Simulation summary

Formula	Space group	Theory	Result	experiment
pseudowollastonite-type BaGeO3	-	r2SCAN+rVV10	density 4.75 g/cm³; energy above competing phases -7 meV/atom; cohesive energy 5.51 eV/atom	BaGeO3 (hexagonal): density = 4.73 g/cm³
γ′-O5V2	-	r²SCAN	density 3.32 g/cm³; energy above competing phases 16 meV/atom; cohesive energy 5.82 eV/atom	O5V2 (Pmmn): density = 3.36 g/cm³ (293 K), cohesive energy = 5.6292 eV per atom (0 K)
LuYPd2	Fm-3m	r²SCAN	density 9.57 g/cm³; cohesive energy 5.07 eV/atom; states at Fermi level 0.539 per eV per atom	-
B4OsW	P-6m2, No. 187	r²SCAN	density 12.50 g/cm³; energy above competing phases 61 meV/atom; cohesive energy 7.11 eV/atom; states at Fermi level 0.29 per eV per atom	-
Na2PtTe2	Immm, No. 71	r2SCAN+rVV10	density 6.13 g/cm³; energy above competing phases 45 meV/atom; cohesive energy 3.44 eV/atom	-
BrISe	Cm, No. 8	r2SCAN+rVV10	density 4.92 g/cm³; energy above competing phases 94 meV/atom; cohesive energy 1.83 eV/atom	-
Rb2PtCl6	Fm-3m	r2SCAN+rVV10	density 4.06 g/cm³; energy above competing phases -184 meV/atom; cohesive energy 3.29 eV/atom	density = 3.94 g/cm³ (290.65 K)
LaPS4	Pnna, No. 52	r2SCAN+rVV10	density 3.60 g/cm³; cohesive energy 4.62 eV/atom	-
Cs2I6SbTl	R-3, No. 148	r2SCAN+rVV10	density 4.76 g/cm³; energy above competing phases 33 meV/atom; cohesive energy 2.56 eV/atom	-
AsCuF2Sr2	P63/mmc, No. 194	r²SCAN	density 5.01 g/cm³; energy above competing phases 53 meV/atom; cohesive energy 4.56 eV/atom	-
Cl6Li2NaTl	C2/m, No. 12	r2SCAN+rVV10	density 3.34 g/cm³; energy above competing phases 30 meV/atom; cohesive energy 3.09 eV/atom	-
Ag2TaSbO6	R-3	r²SCAN	density 8.54 g/cm³; cohesive energy 4.99 eV/atom	-
Ga3LiNi2	P6/mmm, No. 191	r²SCAN	density 6.21 g/cm³; energy above competing phases 156 meV/atom; cohesive energy 3.49 eV/atom; states at Fermi level 0.34 per eV per atom	-
CdMg	Pm-3m, No. 221	r²SCAN	density 5.42 g/cm³; energy above competing phases 18 meV/atom; cohesive energy 1.48 eV/atom; states at Fermi level 0.31 per eV per atom	-
Ge2TeSe	P63mc	r2SCAN+rVV10	density 5.62 g/cm³; energy above competing phases 14 meV/atom; cohesive energy 3.47 eV/atom	-
ClZr	P-3m1, No. 164	optB86b-vdW	density 4.79 g/cm³; energy above competing phases 50 meV/atom; states at Fermi level 0.70 per eV per atom	-